Computed values

When single Ag atom on freestanding 1H-phase WS2 monolayer with both S atoms removed from each of two neighbouring columns (adatom binding site, substrate supercell of 77 atoms) is calculated with HSE06+rVV10 on r2SCAN+rVV10 geometries, the highest filled level relative to the vacuum (on the atom's side) is -5.45 eV and the lowest empty level relative to the vacuum (on the atom's side) is -4.58 eV.